DFT results

We ran LAK on interstitial O in a stack of amorphous SiO2 between Ru(0001) electrodes with 1.1 more O per nm² (5.8 Å from the electrode's outer plane at interface 1, in the amorphous SiO2, 10.5×10¹³ per cm²) (remark: one site in one model) and found that its formal charge state of the defect at the electrode's E_F is -1 e, its Bader electrons gained by the electrode from the defect is -0.54 and its Bader charge on O is -0.90 e. We ran HSE06 (relaxed in HSE06) on interstitial O in amorphous In-Ga-Zn-O with an In:Ga:Zn atomic ratio of 4:1:1 (at a site where it rests at charge 0 as a peroxide ion, with O bonded to In at 2.12 Å, Ga at 2.18 Å, and O bonded to Zn at 1.97 Å, In at 2.12 Å, Fermi level at the conduction band minimum, against ½O2) (remark: a learned potential made the glass; not checked against measurements, and a related check on crystals missed; one site in one model; includes a lasting rearrangement of the glass; a lower form of another sort isn't counted; the glass itself moved as HSE06 relaxed it) and found that its E^f (q = -1) is 0.24 eV. We ran r²SCAN + Landauer transport on Al-site Mo in the Σ5 (310)/[001] symmetric tilt GB of RuAl with the CsCl structure (3.55 solutes per nm² of boundary) (remark: this method missed its lab check on pure metals' clean boundaries; the solute hardly binds there; the solute's site lies off the boundary plane; may not be converged) and found that its added area-specific resistance vs. the undoped boundary is 0.15 fΩ m², its specific resistance (resistance × area) is 2.55 fΩ m², its R̄ is 76.9 % and its areal Landauer conductance is 0.3019 ×10¹⁵ S/m². When solid Cu3(C5HF6N2)3 (C5HF6N2 has SMILES FC(F)(F)c1cc(C(F)(F)F)[n-]n1) (molecular crystal, space group P-1, Z = 2 in the primitive cell) is calculated with rev-vdW-DF2 (remark: this method missed its lab check on differences between like compounds; melting and decomposition are ignored; this method overstates metal-organics' vapor pressures, on average over tenfold; a very soft mode may overstate the entropy and pressure; this functional's sublimation energies depend on the pseudopotentials), the log10 vapour pressure (Pa) at 25 °C is -6.0, the log10 vapour pressure (Pa) at 100 °C is -0.8, the log10 vapour pressure (Pa) at 150 °C is 1.7, the log10 vapour pressure (Pa) at 200 °C is 3.5 and the sublimation temperature at 1 Torr vapor pressure is 435 K. When a free pair of neutral cesium and bismuth atoms (lowest state found, referenced to the free atoms) is calculated with scalar-relativistic LDA (remark: not checked against measurements; lacks spin-orbit coupling, which matters here), the two-body interaction energy at 2 Å separation is 8.885 eV, the two-body interaction energy at 2.2 Å separation is 3.600 eV, the two-body interaction energy at 2.4 Å separation is 1.081 eV, the two-body interaction energy at 2.6 Å separation is -0.030 eV, the two-body interaction energy at 2.8 Å separation is -0.671 eV and the two-body interaction energy at 3 Å separation is -1.112 eV. We ran DFT-r2SCAN on Te on O's site in bixbyite In2O3 in Ia-3 (charge +2) and found that its net atomic charge from Bader analysis for one O atom 2.0 Å from the center of the defect is -1.19 e, its net atomic charge from Bader analysis for one In atom 2.6 Å from the center of the defect is 1.69 e, its ⟨q_Bader⟩ over 2 In atoms at 2.8 Å from the defect centre is 1.81 e, its net atomic charge from Bader analysis for one O atom 3.1 Å from the center of the defect is -1.28 e, its ⟨q_Bader⟩ over 2 O atoms at 3.2 Å from the defect centre is -1.28 e and its Bader charge of one In atom 3.3 Å from the defect center (lower value of the 2 types at that distance) is 1.85 e. When an O atom (bonded to 3 In and 1 Zn at 2.12 to 2.28 Å) in amorphous In-Ga-Zn oxide (In:Ga:Zn = 10:1:1) (defect-free, quenched sample 3) is calculated with LAK on r²SCAN geometries (remark: such values missed their lab check; a learned potential made the glass), the C_Q(¹⁷O) is -1.76 MHz. We ran DFT-HSE06 on a Ga atom (bonded to 1 H at 1.54 Å and 3 O at 1.87 to 1.92 Å; bonded to the added H; 2.2 Å into the amorphous SiO2 from the interface at the N face (000-1) of GaN) at interstitial H (charge -1; 3.7 Å into the amorphous SiO2 from the interface at the N face (000-1) of GaN) in a stack of SiO2 on the polar faces of GaN (remark: one small model of the interface) and found that its ground-state intrinsic atomic orbital charge q_IAO of Ga is 0.96 e. We ran B2GP-PLYP-D3(BJ)//ωB97X-D3(BJ) on the gas-phase dissociative electron attachment e⁻ + LuH → Lu + H⁻ (remark: not checked against measurements; includes a large, rough spin-orbit shift; an atom's spin-orbit lowering may be too small) and found that its thermodynamic energy threshold E_thr at 0 K is 2.56 eV. We ran DD-r²SCAN on a F–N defect pair (F_O–N_O) in α-Al2O3 in R-3c, rhombohedral (lowest-energy structure taken separately for each charge) (remark: the pair may not be bound; not checked against measurements) and found that its P_min (q = +2, E_F at VBM), lowest principal value of the elastic dipole tensor P_ij (P > 0 for expansion) is 3.0 eV, its elastic dipole P_mid (intermediate eigenvalue, positive for outward expansion of the crystal), charge +2, E_F = VBM is 5.4 eV and its maximum eigenvalue of the elastic dipole tensor P_ij for q = +2 and E_F = E_VBM (positive = expansive) is 21.0 eV. When the reaction Si-O + HF → Si-F + H-O of one molecule with one Si-O bond in amorphous SiOCN with 11% H (modelled as Si40O40N18C10H14) (at one 1.65 Å bond picked for a low transition state, with the attacked Si bonded to 1 O, 2 N and 1 C, and the leaving O to 2 Si at an angle of 121° to the bond) is calculated with rev-vdW-DF2 on r²SCAN+rVV10 geometries (remark: barely checked against measurements; the glass is a bond-switching model; probably about 0.2 eV too low, to judge by coupled cluster on molecules; the highest of 2 saddles), the reaction barrier measured from the free molecule and the empty glass is 0.13 eV and the barrier height from the molecule's lowest-energy configuration adjacent to the bond is 0.71 eV. We ran DFT-r2SCAN on W substituting for Ga in indium gallium zinc oxide (InGaZnO4) in P2/m, monoclinic (row-ordered Ga/Zn, charge state +3) (remark: such values missed their lab check) and found that its initial-state ΔBE(O 1s) w.r.t. perfect crystal (one atom at r = 1.8 Å from defect center, 3rd highest value of 3 site types at this r) is 2.29 eV, its initial-state chemical shift of the oxygen 1s binding energy with respect to the defect-free host, averaged over 2 atoms 1.8 Å from the defect centre (2nd of 3 environments at that distance in descending order of value) is 2.62 eV, its initial-state O 1s ΔBE referenced to the defect-free host (1 atom, distance to defect center 1.8 Å, algebraic maximum over 3 nonequivalent sites at that distance) is 2.77 eV and its initial-state chemical shift of the oxygen 1s binding energy for one atom 2.1 Å from the centre of the defect, referenced to the perfect lattice is 1.95 eV. When one Xe atom in compacted SiO2 glass (in the ring of 8 Si and 8 O forming one cell's limiting constriction, whose centre lies 1.69 Å from the nearest atom of the undistorted network, shortest contact 2.70 Å for Xe···O) is calculated with rev-vdW-DF2 on r²SCAN+rVV10 geometries (remark: not checked against measurements; the glass is a bond-switching model), the E_a for permeation (highest transition state on the easiest route through the glass vs. the free gas) is 4.19 eV and the diffusion barrier (highest point on the lowest-barrier path through the glass, relative to the lowest-energy site) is 3.78 eV. We ran detailed balance with unit sticking on r²SCAN+rVV10//rev-vdW-DF2 on cyclo[CH2CH2CH2CH2CH2] adsorbed on W(110) (remark: the same calculation in rev-vdW-DF2 missed its lab check on binding energies) and found that its base-10 logarithm of the desorption rate constant in s⁻¹ at 200 °C is 8.8, its base-10 logarithm of the desorption rate constant in s⁻¹ at 300 °C is 10.0 and its base-10 logarithm of the desorption rate constant in s⁻¹ at 400 °C is 10.8. We ran DFT-r2SCAN on a Si dangling bond back-bonded to three C atoms near the Al2O3/4H-SiC(0001) interface (0.9 Å from the Al2O3/4H-SiC(0001) Si-face interface (interface 1), on the 4H-SiC side) (remark: one site in one model; the same calculation in HSE06 failed its lab check) and found that its thermodynamic transition level ε(+1/0) relative to the 4H-SiC valence band maximum is 1.14 eV and its thermodynamic transition level ε(0/-1) relative to the 4H-SiC valence band maximum is 2.12 eV. We ran ωB97M-V/SMD//B3LYP-D4 on the aqueous cleavage of the Si-N bond of Si(OH)3-NHSiH3 (a cluster model of silicon nitride) by water (helped by acetic acid) (1 M etchant, 3 more waters treated explicitly, associative channel) (remark: this method missed its lab check; ωB97M-V's Si-N barriers are far below those from measured etch rates) and found that its gas-phase electronic energy component of the Gibbs free energy of activation at 25 °C is -18.5 kJ mol⁻¹, its implicit solvation term in ΔG‡ (25 °C) is -1.1 kJ mol⁻¹, its vibrational zero-point term in the activation Gibbs energy at T = 25 °C is 10.8 kJ mol⁻¹, its thermal enthalpy component of the free energy barrier at 25 °C is -1.8 kJ mol⁻¹ and its -TΔS term in the Gibbs free energy barrier at 25 °C is 57.5 kJ mol⁻¹.